{"formula": "unpassivated, adsorbate-free Ge(001) surface, 2×1", "case": "reaction Al (second layer) + Ge (top layer) → Al (top layer) + Ge (second layer) (direct exchange between the top two layers; the two bonded atoms swap places directly, with no adatom or vacancy to help), 2.56 nm² cell", "xc": "rev-vdW-DF2//r2SCAN+rVV10", "remark": "not checked against measurements", "E_rxn [eV]": -0.32}
{"formula": "CH3CH* → CH3C* + H* on the Si-terminated tetragonal WSi2(112) surface", "xc": "RPBE//rev-vdW-DF2", "remark": "not checked against measurements; the surface itself rearranges", "ΔE of reaction with adsorbates at infinite separation [eV]": -0.31}
{"formula": "clean AlN(10-10)", "case": "reaction H2O(g) → OH* + H* (dissociative adsorption; OH goes to the Al atom and H to the N atom) at two top atoms that surface each other across a trough (bare Al and bare N), 1.23 nm² cell", "xc": "rev-vdW-DF2//r2SCAN+rVV10", "remark": "not checked against measurements", "reaction energy ΔE, separated reactants → product [eV]": -2.66}
{"formula": "the reaction CH3CH2CH2CH* → CH3CH2CH2C* + H* on Rh(111)", "xc": "optB88-vdW//rev-vdW-DF2", "remark": "not checked against measurements", "ΔE of reaction with adsorbates at infinite separation [eV]": -0.75}
{"formula": "dissociation of adsorbed Si2H6 into 2 adsorbed SiH3 on Mo(110) with 2.9 preadsorbed (CH3)3CN per nm²", "case": "1.75 nm² cell", "xc": "rev-vdW-DF2", "remark": "not checked against measurements; it may split as it lands; an adsorbed state may be short-lived", "ΔE of reaction with adsorbates at infinite separation [eV]": -3.67}
{"formula": "cleavage of CHCCH* into CHC* and CH* on IrSi(011) terminated by Si (axis convention b < a < c)", "xc": "optB88-vdW//rev-vdW-DF2", "remark": "not checked against measurements", "ΔE of reaction with adsorbates at infinite separation [eV]": 0.94}
{"formula": "methyl-functionalized amorphous SiO2 (model of SiOCH) with 2.8 Si-CH3/nm² and 1.4 OH/nm²", "case": "reaction [C4H10O3Si]H* + RuO4 → [C4H10O3Si]RuO3(OH)* at a full inhibitor layer of butyltrihydroxysilane (bound by Si(nBu)(OH)3 → SiC4H11O3* + H*; 2.8 per nm²), less one molecule per cell,, 1.45 nm² cell", "xc": "HSE06-D3(BJ)//r2SCAN+rVV10", "remark": "not checked against measurements; its electronic state is in doubt; one patch of a glass that a learned potential made; the slab may have a lower form", "ΔEr for forming the adsorbed products from the non-interacting reactants [eV]": 0.40}
{"formula": "Si-H/NH-terminated β-Si3N4(0001) (6.0 and 6.0 nm⁻², respectively)", "case": "reaction Si-H* + HfCl4 → Si-HfCl3* + HCl, 1.50 nm² cell", "xc": "r2SCAN+rVV10", "remark": "not checked against measurements", "ΔEr for forming the adsorbed products from the non-interacting reactants [eV]": 1.53, "E(separated products) − E(separated reactants) [eV]": 1.73, "desorption energy of the gaseous by-product [eV]": 0.20}
{"formula": "c-[C(CC)CCC(CH3)(O)CHCH]* → CH3C(O)CHCHC(CC)CC* on Ru(10-11)", "xc": "optB88-vdW//rev-vdW-DF2", "remark": "not checked against measurements", "ΔE of reaction with adsorbates at infinite separation [eV]": -0.19}
{"formula": "the reaction Al(CH3CH(CH2)CH3)(EtCp)* → Al(EtCp)* + CH3CH(CH2)CH3* on Al/Ir-terminated IrAl(110)", "xc": "RPBE//rev-vdW-DF2", "remark": "this method puts whole depositions too far uphill", "ΔE of reaction with adsorbates at infinite separation [eV]": -0.39}
{"formula": "reaction Ir(CH2CHCH2)(CO)3* + O* → Ir(CH2CHCH)(CO)3* + OH* on the Ir(111) surface", "xc": "r2SCAN+rVV10//rev-vdW-DF2", "remark": "this method puts whole depositions too far uphill; a bond is so stretched that an adsorbate may be little more than its pieces; a ligand is bound by another atom than usual", "ΔE of reaction with adsorbates at infinite separation [eV]": 0.26}
{"formula": "the reaction SiBr2I2* → SiBrI2* + Br* on Si-terminated Mo3Si(110)", "xc": "rev-vdW-DF2", "remark": "not checked against measurements", "ΔE of reaction with adsorbates at infinite separation [eV]": -0.46}
{"formula": "a-SiCN:H (39 at.% H, Si36N22C28H54)", "case": "reaction Si-C + H2O → Si-OH + H-C of one molecule with one Si-C bond, lowest found in a search over such bonds", "xc": "r2SCAN+rVV10", "remark": "this method missed its lab check on reaction energies; the glass is a bond-switching model", "energy of the product minus that of the free molecule plus the empty glass [eV]": -2.16}
{"formula": "otherwise Cl-covered Si(001)-2×1", "case": "reaction Al(CH3)3(g) → Al(CH3)2* + CH3* (dissociative adsorption) at the two atoms of one dimer (bare Si and bare Si), 2.36 nm² cell", "xc": "HSE06-D3(BJ)//r2SCAN+rVV10 with a ωB97M-V cluster correction", "remark": "not checked against measurements", "product energy relative to the isolated reactants [eV]": -2.94}
{"formula": "otherwise H-covered Ge(001)-2×1 under −3.0% in-plane strain", "case": "reaction Cl* + H* → HCl(g) (recombinative desorption) at the two atoms of one dimer (Ge-Cl and Ge-H), 2.41 nm² cell", "xc": "RPBE//r2SCAN+rVV10", "remark": "not checked against measurements", "reaction energy to the separated products [eV]": 1.37, "pre-desorption reaction energy (to adsorbed products) [eV]": 1.41, "desorption energy of the gaseous product [eV]": -0.03}
{"formula": "otherwise H-saturated 4H-SiC(0001)", "case": "reaction SiH3* → SiH2* + H* (decomposition of an adsorbed fragment; the group's H moves to a surface Si atom that is two bonds from its site) at two neighbouring top atoms (Si-SiH3 and bare Si), 0.98 nm² cell", "xc": "HSE06-D3(BJ)//r2SCAN+rVV10", "remark": "not checked against measurements", "E_rxn [eV]": -0.18}
{"formula": "the reaction AlBrCl2* → AlCl2* + Br* on Al-terminated Al3Ti(110)", "xc": "optB88-vdW//rev-vdW-DF2", "remark": "this method puts whole depositions too far uphill", "ΔE of reaction with adsorbates at infinite separation [eV]": 0.15}
{"formula": "Al(CH3)2Cl(a) → Al(CH3)2(a) + Cl(a) on the Cu(111) facet", "xc": "optB88-vdW//rev-vdW-DF2", "remark": "this method puts whole depositions too far uphill", "ΔE of reaction with adsorbates at infinite separation [eV]": 0.29}
{"formula": "Al–CH3 bond cleavage in Al(Me-amd)(CH3)* to give Al(Me-amd)* and CH3* on the Al/Ni-terminated (110) surface of NiAl", "case": "Me-amd: N,N'-dimethylacetamidinate", "xc": "RPBE//rev-vdW-DF2", "remark": "this method puts whole depositions too far uphill", "ΔE of reaction with adsorbates at infinite separation [eV]": 0.31}
{"formula": "CHCHCHCHC(ads) → CHCCHCHC(ads) + H(ads) on Al-terminated γ-TiAl(110)", "xc": "optB88-vdW//rev-vdW-DF2", "remark": "not checked against measurements", "ΔE of reaction with adsorbates at infinite separation [eV]": -0.18}
{"formula": "reaction Al(CH3CH(CH2)CH3)2(dmap)* → Al(CH3CH(CH2)CH3)2* + dmap* on Al-terminated θ-CuAl2(001)", "case": "dmap: 1-dimethylamino-2-propoxide", "xc": "rev-vdW-DF2", "remark": "this method puts whole depositions too far uphill", "ΔE of reaction with adsorbates at infinite separation [eV]": 0.03}
{"formula": "HfN(100), Hf/N-terminated: cyclo[CH2CH2CH2CH2CH2]* → cyclo[CH2CH2CH2CH2CH]* + H*", "xc": "optB88-vdW//rev-vdW-DF2", "remark": "not checked against measurements; the program warned about an electronic state", "ΔE of reaction with adsorbates at infinite separation [eV]": -0.34}
{"formula": "clean (100) surface of TiN", "case": "reaction SiMe2(NMe2)2 → SiMe2(NMe2)* + NMe2* (dissociative adsorption), 1.16 nm² cell", "xc": "rev-vdW-DF2//r2SCAN+rVV10", "remark": "not checked against measurements", "reaction energy ΔE, separated reactants → product [eV]": -0.90, "reaction energy for the lowest-energy site found, from separated reactants to product [eV]": -1.04}
{"formula": "decomposition of adsorbed CHOH to adsorbed CH and adsorbed OH on the Co(0001) surface", "xc": "RPBE//rev-vdW-DF2", "remark": "not checked against measurements", "ΔE of reaction with adsorbates at infinite separation [eV]": -0.82}